Simulation summary

Task: estimate the HSE06 hybrid DFT result for the (10-11) surface of HfV6Sn6 [P6/mmm] (8.3 Å film) (remark: doubtful: it includes the strain energy of another functional's geometry).
Answer: E_surf 1.58 J m⁻²

Q: What does DFT-LDA give for a neutral N vacancy in Ca2N [R-3m] (36-atom cell, N-rich) (remark: doubtful: it includes the strain energy of another functional's geometry)?
A: The energy of formation is 3.01 eV.

Q: What does HSE06 hybrid DFT give for boron replacing carbon (site 4 of 6) in rhombohedral ordered SnSi2.5Ge0.5C3 [R3m] (1 in every 18 substituted)?
A: The substitutional energy is -0.62 eV.

Q: What does vdW-DF give for monoclinic PtPd3As [C2/m]?
A: The calculated bandgap energy is 0.00 eV.